We ran r²SCAN + Landauer transport on the (111)[1-10] symmetric tilt grain boundary in θ-CuAl2 (remark: this method missed its lab check on pure metals' clean boundaries; may include another fault beside the boundary; a lower structure may exist) and found that its areal resistance is 0.845 fΩ m², its ⟨R⟩, average electron reflection probability is 45.1 % and its specific Landauer conductance (per unit area) is 0.5333 ×10¹⁵ S/m². We ran LAK + Landauer transport on the bcc W(110) / 3.5 F atoms per nm² / bcc W(110) junction (listed from the bottom up, close-packed rows parallel) (remark: the same calculation in r2SCAN missed its lab check on sharp joins of pure metals; an idealized interface) and found that its areal resistance is 0.828 fΩ m², its ⟨R⟩, average electron reflection probability is 36.7 % and its specific Landauer conductance (per unit area) is 0.4426 ×10¹⁵ S/m². When the a fault with a vector of about [0.43 -0.36 0.5], which began as the Al-rich antiphase boundary on (2 1 0) with displacement vector 1/2[1 -1 1] in CsCl-type IrAl is calculated with LAK + Landauer transport (remark: the same calculation in r2SCAN missed its lab check on pure metals' clean boundaries; it slid to another displacement vector as it relaxed), the areal resistance is 5.62 fΩ m², the ⟨R⟩, average electron reflection probability is 61.4 % and the specific Landauer conductance (per unit area) is 0.1092 ×10¹⁵ S/m². When the C54 TiSi2(001) / 7 atomic planes of Ta-terminated rock-salt TaN(111) / C54 TiSi2(001) junction (layers given bottom to top with 3, 7 and 3 surface cells, strained no more than 0.4%, close-packed directions each rotated from the preceding crystal's by 18° then 18°, cell chosen with a < b < c) is calculated with PBEsol + Landauer transport (remark: the same calculation in r2SCAN missed its lab check on sharp joins of pure metals; an idealized interface; a lower structure may exist), the areal resistance is 3.75 fΩ m², the ⟨R⟩, average electron reflection probability is 66.9 % and the specific Landauer conductance (per unit area) is 0.1785 ×10¹⁵ S/m².